Compound	Symmetry	Method	Result	measured
ZrMnPt₆	Fm3̄m	DFT (r2SCAN)	bulk modulus K 229 GPa	-
tetradymite (Bi₂Te₂S)	R3̄m	r2SCAN+D4	G-modulus 17 GPa; Young's modulus 42 GPa	-
La₂O₂(SO₄)	C2/c	hybrid DFT (HSE06)	calculated energy band gap 6.80 eV	band gap = 5.3 eV (monoclinic)
K₂Cu₂ThS₄	C2/m	DFT (r2SCAN)	electronic part of the relative permittivity at the r²SCAN level 5.33	-